Calculated properties

compound  space group  case  functional  remark  log10 of the phosphorus solubility (atoms per host atom) at 100 °C  log10 of the phosphorus solubility (atoms per host atom) at 400 °C  log10 of the phosphorus solubility (atoms per host atom) at 800 °C
niobium disilicide  P6222, no. 180  P_i defect, in equilibrium with P2 at 1 bar, compound phases excluded  r²SCAN  not checked against measurements  -33.2  -20.8  -15.0
tantalum heminitride  P-31m, no. 162  P_i defect, P on the N site with the host atom pushed off it, p(P2) = 1 bar, assuming no compound formation  PBEsol on rescaled r²SCAN geometries  not checked against measurements; the lowest interstitial has a host atom off its site, which may take a high barrier to reach; in the undisturbed crystal it would dissolve less, bind to vacancies more strongly and perhaps move faster  -21.0  -13.9  -10.5